Computed values

| compound | space group | case | method | longitudinal modulus C$_{L}$ as entered in AMSET [GPa] |
|---|---|---|---|---|
| SrZn$_{2}$Sb$_{2}$ | Pnma, No. 62 | temperature: 300, carriers: electrons, doping: 19 | strained cells' stresses (r2SCAN+rVV10) | 76 |